DFT results

We ran r2SCAN+D3(BJ) on trigonal iridium ditelluride (under biaxial strain of +0.75% in the (11-20) plane) and found that its density of states within about 0.2 eV of the Fermi level is 0.551 states/eV per atom, its mean Fermi velocity is 5.835 10⁵ m/s, its energy relative to the unstrained cell is 0.610 meV/atom and its mean in-plane stress, positive in tension is 0.589 GPa.

When Sn2Nb3Ta3 (#155) is calculated with LDA, the density of states within about 0.2 eV of the Fermi level is 1.301 states/eV per atom.

We ran PBE on Pb2SiGe3 (#156) (at the lattice parameters of Sn2SiGe3) and found that its density of states within about 0.2 eV of the Fermi level is 0.142 states/eV per atom.

When MgZn (P-6m2) (+1.5% biaxial strain in the (0001) plane) is calculated with PBE, the density of states within about 0.2 eV of the Fermi level is 0.301 states/eV per atom and the mean Fermi velocity is 11.19 10⁵ m/s.

When FeCrB8 (#10) is calculated with PBE, the density of states within about 0.2 eV of the Fermi level is 0.179 states/eV per atom.

When Ru3Pt2CoFe2 (#25) is calculated with PW91, the density of states within about 0.2 eV of the Fermi level is 1.159 states/eV per atom, the spin polarisation near the Fermi level is 4.41 % and the largest spin moment on one atom is 2.677 μB.

When Sn4Cu (#68) (under biaxial strain of -1.5% in the (010) plane) is calculated with r2SCAN, the density of states within about 0.2 eV of the Fermi level is 0.401 states/eV per atom, the energy relative to the unstrained cell is 5.086 meV/atom and the mean in-plane stress, positive in tension is -1.851 GPa.

We ran PBE on β′-MgAg and found that its density of states within about 0.2 eV of the Fermi level is 0.288 states/eV per atom, its mean Fermi velocity is 12.62 10⁵ m/s, its shear modulus (Hill average) is 28.70 GPa, its Young's modulus (Hill average) is 74.96 GPa, its elastic constant C11 is 81.31 GPa and its elastic constant C12 is 55.89 GPa. Experimentally, it has a C11 of 83.8 GPa (beta', single crystal, 300 K) and a C12 of 56 GPa (B2, single crystal, 298 K).

We ran PBE on Ag2Cu3NiSn2 (Pm) (-1.5% biaxial strain in the (100) plane) and found that its density of states within about 0.2 eV of the Fermi level is 0.365 states/eV per atom and its mean in-plane stress, positive in tension is -1.542 GPa.

When CaBi2 (Cmcm) is calculated with BLYP (remark: doubtful), the density of states within about 0.2 eV of the Fermi level is 0.426 states/eV per atom.

We ran r2SCAN on ReTe2 (rhenium ditelluride) (#164) and found that its density of states within about 0.2 eV of the Fermi level is 0.584 states/eV per atom, its mean Fermi velocity is 4.765 10⁵ m/s, its spin polarisation near the Fermi level is 14.67 % and its largest spin moment on one atom is 1.398 μB.

When InAgPt2 (#123) is calculated with r2SCAN, the density of states within about 0.2 eV of the Fermi level is 0.250 states/eV per atom and the mean Fermi velocity is 6.430 10⁵ m/s.

We ran PBE on a nanosheet of ReMoS4 and found that its density of states within about 0.2 eV of the Fermi level is 0.493 states/eV per atom.

When SnGe (#160) is calculated with RPBE, the density of states within about 0.2 eV of the Fermi level is 0.155 states/eV per atom.

We ran PBE on a nanosheet of Pt2WO6 and found that its density of states within about 0.2 eV of the Fermi level is 0.808 states/eV per atom.

We ran AM05 on SnAuNi2 (#225) and found that its density of states within about 0.2 eV of the Fermi level is 0.565 states/eV per atom and its mean Fermi velocity is 6.277 10⁵ m/s.

We ran r2SCAN on VTiTa2C4 (#10) and found that its density of states within about 0.2 eV of the Fermi level is 0.384 states/eV per atom.

When Ag (metallic silver) is calculated with RPBE, the density of states within about 0.2 eV of the Fermi level is 0.278 states/eV per atom, the mean Fermi velocity is 14.05 10⁵ m/s, the shear modulus (Hill average) is 20.67 GPa, the Young's modulus (Hill average) is 56.49 GPa, the elastic constant C11 is 81.39 GPa and the elastic constant C12 is 65.28 GPa. Experimentally, Ag (Fm-3m) has a shear modulus of 29 GPa (fcc), a Young's modulus of 76 GPa (fcc), a C11 of 122 GPa (fcc) and a C12 of 93 GPa (cubic, single crystal, 298 K, adiabatic).

We ran PBE on TlSbPBr (#160) (under biaxial strain of +1.6% in the (0001) plane) and found that its density of states within about 0.2 eV of the Fermi level is 0.104 states/eV per atom.

We ran PBEsol on Ba2TiVO6 (P4/mmm) and found that its density of states within about 0.2 eV of the Fermi level is 0.260 states/eV per atom, its spin polarisation near the Fermi level is 39.40 % and its largest spin moment on one atom is 0.468 μB.

We ran WC on Ta (Im-3m) and found that its density of states within about 0.2 eV of the Fermi level is 1.361 states/eV per atom and its mean Fermi velocity is 5.877 10⁵ m/s.

We ran SCAN on SnPdAg2 (#156) (remark: doubtful) and found that its density of states within about 0.2 eV of the Fermi level is 0.358 states/eV per atom.

When GaInSb2N4 (#6) (at the lattice parameters of InGaAl2N4) is calculated with PBEsol, the density of states within about 0.2 eV of the Fermi level is 0.133 states/eV per atom.

When Ni3Co3FeMn (#166) (under biaxial strain of +1.5% in the (0001) plane) is calculated with PBE, the density of states within about 0.2 eV of the Fermi level is 1.144 states/eV per atom, the spin polarisation near the Fermi level is -25.69 % and the largest spin moment on one atom is 2.838 μB.